When a (1 1 0) slab of cadmium thiogallate (CdGa₂S₄) is calculated with DFT-r2SCAN, the ionization energy is 6.42 eV.

We ran r2SCAN+U on Sr₂VO(PO₄)₂ in Cc, No. 9 and found that its free path beyond which half of the heat is carried at 300 K by the Boltzmann equation in r2SCAN+U is 6.8 nm and its share of the heat-carrying phonons' scattering that is by four-phonon collisions at 300 K by the Boltzmann equation in r2SCAN+U is 14.6 %.

When Ti₆PdIn in Pm-3, No. 200 is calculated with DFT-r2SCAN, the density is 6.20 g/cm³, the energy above competing phases is 26 meV/atom, the cohesive energy is 4.56 eV/atom and the states at Fermi level is 1.05 per eV per atom.

We ran DFT-r2SCAN on Tm₄Pd₃Ge in Pmm2, No. 25 (remark: 4f levels left out) and found that its calculated band gap is 0.00 eV.

We ran r2SCAN+rVV10 on ZnSe (zinc selenide) in P6₂22, No. 180 and found that its lattice thermal conductivity in its best direction at 300 K by the Boltzmann equation in r2SCAN is 5.93 W/(m K).

When Mg7Pd2Ga2 in C2/m is calculated with DFT-r2SCAN, the formation energy is -0.30 eV/atom.

We ran phonons at Γ and the response to a field (r2SCAN+rVV10) on LaTeCl in P4/nmm and found that its static permittivity, as AMSET was given it is 16.5 and its polar phonon's effective energy is 23 meV.

When SrIrIn₄ in Pmma, No. 51 is calculated with DFT-r2SCAN, the bulk modulus is 66 GPa.

When La2GaGe2 in C2/m is calculated with r2SCAN+rVV10, the formation energy is -0.89 eV/atom.

We ran r2SCANh, of the electrons alone, at long wavelengths on CdZn2S3 in Cc and found that its birefringence is 0.012 and its refractive index is 2.284.

When Ti₄GaN₂ in Cmcm, No. 63 is calculated with DFT-r2SCAN, the net magnetic moment is 0.00 μB/atom.

We ran r2SCAN+rVV10 on Na₃Sn₄S₈ in P2/m, No. 10 and found that its plasma frequency along a is 0.70 eV, its plasma frequency along b is 2.50 eV, its plasma frequency along c is 0.84 eV and its highest plasma frequency of any direction is 2.50 eV.

When Hf₃MoC₄ in R-3m, No. 166 is calculated with DFT-r2SCAN, the shear modulus is 201 GPa and the Young's modulus is 484 GPa.

We ran r2SCAN+rVV10 on SrYAgS3 in Cmcm and found that its shear modulus is 21 GPa and its Young's modulus is 56 GPa.

We ran DFT-HSE06 on Ag₃FeV₂O₈ in C2/c, No. 15 and found that its calculated band gap is 2.84 eV.

We ran r2SCAN+rVV10 on the BiSb₃Se₆(0001) surface in R3m, No. 160 and found that its surface energy is 0.16 J/m2.

We ran DFT-r2SCAN on Zr₆RuO in R-3, No. 148 and found that its density is 6.80 g/cm³, its energy above competing phases is 258 meV/atom, its cohesive energy is 6.10 eV/atom and its states at Fermi level is 1.06 per eV per atom.

We ran r2SCAN with independent particles and r2SCANh's gap, where absorption reaches 1 per μm on kesterite copper zinc germanium sulfide (gap: own, wavelength: 589, thickness: 500) and found that its photon energy at which absorption reaches 1 per μm is 1.91 eV.

We ran DFT-r2SCAN on Cu₂SnSe₂S in Cc, No. 9 and found that its formation energy is -0.37 eV/atom.

We ran DFT-HSE06 on Li₂CdCl₄ in Imma, No. 74 and found that its calculated least direct gap is 5.14 eV, its calculated band gap with spin-orbit coupling is 5.13 eV, its density is 2.92 g/cm³ and its energy above competing phases is 9 meV/atom.

We ran DFT-r2SCAN on PrPdAl in P-62m, No. 189 and found that its formation energy is -0.81 eV/atom.

When pseudobrookite Ga₂TiO₅ is calculated with DFT-HSE06, the net magnetic moment is 0.00 μB/atom.

When the LiCuO(0 0 1) surface in I4/mmm, No. 139 is calculated with DFT-r2SCAN, the surface energy is 0.56 J/m2.

When Mn3GeC in Pm-3m is calculated with DFT-r2SCAN, the largest atomic moment is 0.99 μB and the magnetisation is 0.65 T.

We ran r2SCAN+rVV10 on Al₄GeSb₂Te in I-42m, No. 121 and found that its lattice thermal conductivity along a at 300 K by the Boltzmann equation in r2SCAN is 28.81 W/(m K), its lattice thermal conductivity along b at 300 K by the Boltzmann equation in r2SCAN is 28.81 W/(m K), its lattice thermal conductivity along c at 300 K by the Boltzmann equation in r2SCAN is 27.05 W/(m K), its free path beyond which half of the heat is carried at 300 K by the Boltzmann equation in r2SCAN is 329.2 nm, its mean lattice thermal conductivity with one isotope of each element at 300 K by the Boltzmann equation in r2SCAN is 29.41 W/(m K) and its share of the heat-carrying phonons' scattering that is by four-phonon collisions at 300 K by the Boltzmann equation in r2SCAN is 11.5 %.

When InGeO3 in C2/m is calculated with DFT-r2SCAN, the calculated band gap is 3.16 eV.

When SbTe₂Se₆ in P-31m, No. 162 is calculated with r2SCAN+rVV10, the shear modulus is 15 GPa and the Young's modulus is 39 GPa.

When Ni₁₃Zn₃ in Im-3m, No. 229 is calculated with DFT-r2SCAN, the formation energy is -0.08 eV/atom.

When Ba₂Sn₃O₈ in C2/m, No. 12 is calculated with r2SCANh, the electronic permittivity is 3.40, the lowest optical vibration at Γ is 95 cm⁻¹ and the highest vibration at Γ, with the longitudinal shift is 647 cm⁻¹.

We ran r2SCAN+rVV10 on CdGe2I6 in P-31m and found that its density is 5.27 g/cm³, its energy above competing phases is 5 meV/atom and its cohesive energy is 2.46 eV/atom.

When InZr4S8 in R-3m is calculated with DFT-r2SCAN, the width of the clear window above the lowest plasmon is 0.99 eV, the width of the hyperbolic range of photon energy is 0.48 eV, the chroma C* is 10, the lightness L* is 61, the redness a* is 0.00 and the yellowness b* is -10.

We ran r2SCAN+rVV10 on Pb4Zr3TeO13 in R3m and found that its net magnetic moment is 0.00 μB/atom.